Compound & System & Method & Remark & Thermochemical reaction threshold ΔE(0 K) [eV] \\
\hline
gas-phase electron-impact dissociative ionization TaClBr$_{3}$ + e⁻ → Br⁺ + TaClBr$_{2}$ + 2e⁻ & - & B2GP-PLYP-D3(BJ)//ωB97X-D3(BJ) & not checked against measurements; a ground state's spin is unsure & 15.62 \\
the gas-phase dissociative ionization e⁻ + GeO2 → GeO + O⁺ + 2 e⁻ & - & CCSD(T)//ωB97X-D3(BJ) & not checked against measurements & 16.48 \\
gas-phase dissociative ionization e⁻ + MoCp2(OMe)2 → MoCp2(OMe) + OCH3⁺ (rearranged) + 2 e⁻ & - & PBE0-D3(BJ)//ωB97X-D3(BJ) & not checked against measurements & 9.56 \\
the gas-phase ion-pair formation e⁻ + AlMe(SH) → Al(SH)⁺ + CH3⁻ + e⁻ & - & B2GP-PLYP-D3(BJ)//ωB97X-D3(BJ) & not checked against measurements & 10.19 \\
the gas-phase dissociative electron attachment e⁻ + CH3CF2 → CH3CF⁻ + F & parent molecule: 1,1-difluoroethyl radical & ωB97M-V//ωB97X-D3(BJ) & not checked against measurements & 4.38 \\
gas-phase ion-pair formation e⁻ + HfH(NMe2)2 → HfH(NMe2)⁺ + NMe2⁻ + e⁻ & - & B2GP-PLYP-D3(BJ)//ωB97X-D3(BJ) & not checked against measurements & 9.83 \\
gas-phase dissociative electron attachment e⁻ + Hf(NMe2)(OH)3 → Hf(OH)3 + NMe2⁻ & - & PBE0-D3(BJ)//ωB97X-D3(BJ) & not checked against measurements & 3.41 \\
gas-phase dissociative electron attachment e⁻ + SiMe2(OtBu) → SiMe2⁻ + OtBu & - & B2GP-PLYP-D3(BJ)//ωB97X-D3(BJ) & not checked against measurements & 3.50 \\